{"compound": "Mg(BF4)I", "space_group": "P42/mbc, tetragonal", "method": "HSE06", "calculated direct gap E_g^dir [eV]": 5.42}
{"compound": "Na3CuF4", "space_group": "R3m", "method": "r2SCAN+rVV10", "net magnetic moment μ [Bohr magnetons per atom]": 0.00}
{"compound": "Rh4Ir", "space_group": "P-3m1, trigonal", "method": "r2SCAN", "shear modulus [GPa]": 151, "elastic modulus [GPa]": 388}
{"compound": "Na7LiCaAs", "space_group": "P4/nmm, tetragonal", "method": "PBE", "formation energy per atom [eV per atom]": -0.28}
{"compound": "MnCrO4 (manganese chromate)", "space_group": "P-421m, tetragonal", "method": "r2SCAN+U", "calculated bandgap [eV]": 0.00}
{"compound": "CsAsO3", "space_group": "Cmc21", "method": "r2SCAN", "net magnetic moment μ [Bohr magnetons per atom]": 0.00}
{"compound": "MgSe (magnesium selenide)", "space_group": "Cm, monoclinic", "system": "without spin polarization", "observed": "MgSe (phase not stated): formation enthalpy = -65.2 kcal/mol (298 K)", "method": "r2SCAN+rVV10", "formation energy per atom [eV per atom]": -1.38}
{"compound": "Sr2Ca3Lu4O11", "space_group": "C2/m, monoclinic", "method": "r2SCAN", "mass density [g/cm³]": 6.90, "E_compound − E_competing phases [meV per atom]": 26, "crystal binding energy relative to isolated atoms [eV per atom]": 6.40}
{"compound": "GdO(OH) (gadolinium oxyhydroxide)", "space_group": "P21/m, monoclinic", "method": "r2SCAN", "net magnetic moment μ [Bohr magnetons per atom]": 0.00}
{"compound": "fluoborite (Mg3(BO3)F3)", "observed": "density = 2.98 g/cm³ (fluoborite, natural mineral)", "method": "r2SCAN+rVV10", "mass density [g/cm³]": 3.05, "E_compound − E_competing phases [meV per atom]": -19, "crystal binding energy relative to isolated atoms [eV per atom]": 5.68}
{"compound": "SrCaSc2O5", "space_group": "C2/m, monoclinic", "method": "PBE", "net magnetic moment μ [Bohr magnetons per atom]": 0.00}
{"compound": "K2CuOsO6", "space_group": "I4/mmm, tetragonal", "method": "r2SCAN", "net magnetic moment μ [Bohr magnetons per atom]": 0.00}
{"compound": "NbS2Cl2", "space_group": "C2/m, monoclinic", "observed": "density = 3.45 g/cm³ (monoclinic, X-ray density)", "method": "HSEsol", "calculated direct gap E_g^dir [eV]": 2.52, "mass density [g/cm³]": 3.28}
{"compound": "(H3O)Cl3·H2O", "space_group": "P21/m, monoclinic", "method": "r2SCAN+D4", "mass density [g/cm³]": 1.65, "E_compound − E_competing phases [meV per atom]": 16}
{"compound": "GaCrSe3", "space_group": "R3m", "method": "r2SCAN+rVV10 fit to orders, mean field", "mean-field Curie temperature from energy mapping [K]": 345}
{"compound": "MgZnPt2O6", "space_group": "R3, rhombohedral", "method": "HSE06", "calculated bandgap [eV]": 3.57}